formula, system, method, remark, "lg(k/s⁻¹) for the reaction starting from the adsorbed state, 250 °C"
"model SiOCH: methylated a-SiO2, 2.8 Si-CH3 nm⁻², 1.4 OH nm⁻²", "reaction O-H* + Ru(EtCp)2 → O-Ru(EtCp)* + EtCpH (Ru(EtCp)2 = bis(ethylcyclopentadienyl)ruthenium) at a full inhibitor layer of butyltrihydroxysilane (bound by Si(nBu)(OH)3 → SiC4H11O3* + H*; 2.8 per nm²), less one molecule per cell,, surface cell area 1.45 nm², p = 10 Pa", transition-state theory on HSE06-D3(BJ)//r2SCAN+rVV10, not checked against measurements; one patch of a glass that a learned potential made; the slab may have a lower form; with estimated vibrations, -14.9